A surface Zn atom (bonded to 5 O; 1.2 Å below the adsorbate-free surface's top heavy atom; one of 2 alike) beside intact adsorbed iPrOH on hydroxylated wurtzite ZnO(0001) (5.6 bridging OH/nm²) (coverage 0.92 per nm²) was studied in HSE06 ΔSCF on r2SCAN+rVV10 geometries (remark: the slab has an unscreened polarization field; the slab's own field lowers the top's lines by roughly 0.2 eV against the substrate's; its calibration, in a metal, may not carry over; at best metastable, as a reacted form is lower; a bond of the surface opens), where its core-level Zn 2p3/2 binding energy (from the vacuum level of the adsorbate-free surface, calibrated to one measured line) equals 1024.11 eV.